Computed values

CH3CH(CH3)CH(CH3)CH3* → CH3CH(CH3)C(CH3)CH3* + H* on Ru(10-15)
functional: harmonic transition-state theory on rev-vdW-DF2
remark: this method missed its lab check on barriers
log10 of the rate constant of the forward reaction in s⁻¹ at 200 °C: 9.3
log10 of the rate constant of the forward reaction in s⁻¹ at 300 °C: 9.8
log10 of the rate constant of the forward reaction in s⁻¹ at 400 °C: 10.1
base-10 logarithm of the per-site reverse rate constant in s⁻¹ at 300 °C and unit coverages: 6.2
log10 of the reactive sticking coefficient at 300 °C: 0.0

the reaction CH2CCHCCH* → CHCCHCCH* + H* on Mo(321)
functional: harmonic transition-state theory on rev-vdW-DF2
remark: this method missed its lab check on barriers
log10 of the rate constant of the forward reaction in s⁻¹ at 200 °C: 10.0
log10 of the rate constant of the forward reaction in s⁻¹ at 300 °C: 10.4
log10 of the rate constant of the forward reaction in s⁻¹ at 400 °C: 10.8
base-10 logarithm of the per-site reverse rate constant in s⁻¹ at 300 °C and unit coverages: 5.4
log10 of the reactive sticking coefficient at 300 °C: 0.0